First-principles data

Compound  Symmetry  System  Method  Remark  Result
triclinic CuI3  P-1, triclinic  neutral point defect Va_I (site 1 of 3), 32-atom cell, Cu-rich  DFT (LDA)  doubtful: it includes the strain energy of another functional's geometry  formation energy 0.74 eV
tetragonal Ti5Ta3N4  P4mm, tetragonal  point defect Nb_Ti (site 1 of 5), 1 in 20  DFT-PBEsol  -  density of states within about 0.4 eV of the Fermi level 0.733 states/eV per atom